Formula, Space group, System, Method, Remark, Result
monoclinic Al2In2P3Sb, Cm, -, SevenNet-l3i5 (machine-learned potential), without LO-TO splitting, highest optical phonon frequency at Γ 405 1/cm
rhombohedral Al2As4Ga5Sb3, R3m, -1% biaxial strain in the (10-10) plane, r²SCAN, -, volume per atom 25.1 Å3/atom